Within HSE, orthorhombic GaInBeF4 in Pnma, #62 is found to have a calculated band-gap energy of 2.75 eV.

tetragonal HgAgPtPd in I4/mmm, #139 was studied in r²SCAN, where its calculated band-gap energy equals 0.00 eV.

Within evGW0, antifluorite Na2S in Fm-3m is found to have a calculated band-gap energy of 4.80 eV.

MgCdS2 in P3m1 was studied in an optimally tuned hybrid with spin-orbit coupling, where its calculated band-gap energy equals 3.73 eV.

hexagonal TlBr in P6_3/mmc, #194 was studied in HSE, where its calculated band-gap energy equals 2.52 eV. Measurements on TlBr (CsCl type, Pm-3m) find a band gap of 2.68 eV (indirect).

Within HSE, trigonal AlBeNaF6 in P-31c, #163 is found to have a calculated band-gap energy of 10.51 eV.

orthorhombic GaAcH in Cmcm, #63 was studied in r²SCAN, where its calculated band-gap energy equals 0.00 eV.

K3Au3Bi2 in R-3m was studied in HSE, where its calculated band-gap energy equals 1.20 eV.

hexagonal NiSrO3 in P6_3mc, #186 was studied in r2SCAN+U, where its calculated band-gap energy equals 1.78 eV.

rhombohedral Bi2TeS2 in R3m, #160 was studied in HSE06+D3, where its calculated band-gap energy equals 1.08 eV.

tetragonal CsCl3 in I4/mcm, #140 was studied in r2SCAN+rVV10, where its calculated band-gap energy equals 2.91 eV.

Within HSE, CsCd(NO2)3 in R3 is found to have a calculated band-gap energy of 4.26 eV.